crystal	space group	case	theory	length of the most stretched Ta–Ta bond at 12.5% tensile strain [angstrom]	length of the most stretched Ta–Ta bond at 15% tensile strain [angstrom]	length of the most stretched Ta–Ta bond at 16.5% tensile strain [angstrom]	length of the most stretched Ta–Ta bond at 17.5% tensile strain [angstrom]	length of the most stretched Ta–Ta bond at 18.1% tensile strain [angstrom]	length of the most stretched Ta–Ta bond at 18.8% tensile strain [angstrom]
Ta	Im-3m	under a constant hydrostatic pressure of 4 GPa, in tension along [100], other stresses relaxed, stress and strain counted from the hydrostatic state	r²SCAN	3.692	3.774	3.822	3.856	3.877	3.897